Task: estimate the r²SCAN+D3(BJ) result for SnWS3Se (space group P3m1) (+2% biaxial strain in the (0001) plane).
Answer: lattice strain perpendicular to the (0001) planes -0.790 %